DFT results

When the reaction Ti(cyclo[CCHCHCHCHCH])(C6H6)* → Ti(C6H6)* + cyclo[CCHCHCHCHCH]* on Si-terminated C54-TiSi2(111) is calculated with rev-vdW-DF2 (remark: the saddle has no imaginary mode on a rigid slab), the Ti-C distance in the transition state (breaking bond) is 2.90 Å, the net Bader charge on the adsorbate in the transition state is 0.15 e and the zero-point correction to the forward barrier is 0.00 eV.
When H* + Ti(C2H5)Br3* → C2H6* + TiBr3* on Al-terminated Al3Ti(110) is calculated with rev-vdW-DF2, the Ti-C distance in the transition state (breaking bond) is 2.30 Å, the C-H distance in the transition state (forming bond) is 1.59 Å, the magnitude of the transition state's imaginary frequency (rigid slab) is 640 cm-1, the net Bader charge on the adsorbate in the transition state is -1.54 e and the zero-point correction to the forward barrier is -0.02 eV.
We ran rev-vdW-DF2 on the elementary step Ti(C2H5)Cl3* → TiCl3* + C2H5* on Al-terminated γ-phase TiAl(110) and found that its Ti-C distance in the transition state (breaking bond) is 3.75 Å, its magnitude of the transition state's imaginary frequency (rigid slab) is 63 cm-1, its net Bader charge on the adsorbate in the transition state is -1.90 e and its zero-point correction to the forward barrier is -0.06 eV.
We ran rev-vdW-DF2 on the reaction Ti(CH3)2* → Ti(CH3)* + CH3* on N/Ti-terminated TiN(100) and found that its Ti-C distance in the transition state (breaking bond) is 2.88 Å, its magnitude of the transition state's imaginary frequency (rigid slab) is 123 cm-1, its net Bader charge on the adsorbate in the transition state is 0.14 e and its zero-point correction to the forward barrier is -0.05 eV.